DFT results

DD-r2SCAN gives a N-site vacancy adjacent to Y substituting for Al in wurtzite AlN (P6₃mc) (in its lowest form at each charge) (remark: not checked against measurements) a relaxation volume for q = +1, EF at the VBM of 9.2 Å³, a relaxation volume in charge state +1 with the Fermi level at the conduction band minimum of 16.3 Å³, a gradient of formation energy against tensile biaxial strain, (001) plane, charge +1, p-type limit (EF at VBM) of -146 meV/%, a rate of change of the formation energy with uniaxial-stress tensile strain along [100], q = +1, Fermi energy at the valence band edge, lowest value over orientations of -68 meV/% and a max ∂E_form/∂ε for [100] uniaxial stress, tension positive, maximum taken over orientations, charge state q = +1, εF = VBM of -20 meV/%. DD-r2SCAN predicts that Ca on Hf's site next to F on O's site in monoclinic HfO2 (P21/c) (in its lowest form at each charge) (remark: not checked against measurements) has a relaxation volume for q = -1, EF at the VBM of 8.5 Å³, a relaxation volume in charge state -1 with the Fermi level at the conduction band minimum of 7.2 Å³, a gradient of formation energy against tensile biaxial strain, (001) plane, charge -1, p-type limit (EF at VBM) of -146 meV/% and a strain derivative of the defect formation energy under uniaxial tension along [100], charge state -1, Fermi level at the VBM of -99 meV/%.